Simulation summary

| Compound | Space group | System | Functional | Remark | top zone-centre optical mode [cm⁻¹] |
|---|---|---|---|---|---|
| Pd4CaO8 | R-3m | - | MACE-MPA-0 (machine-learned potential) | without LO-TO splitting | 488 |
| SnCs2ClBr5 | I4mm | - | PET-OMat-S (machine-learned potential) | without LO-TO splitting | 257 |
| ordered Mg0.1Cd0.3Zn0.6S | Pm | - | PET-MAD-S 1.6+D3(BJ) (machine-learned potential) | without LO-TO splitting | 394 |
| C6H13ClN2 | Cmc21 | at 2 GPa | r²SCAN+D3(BJ) | without LO-TO splitting | 3194 |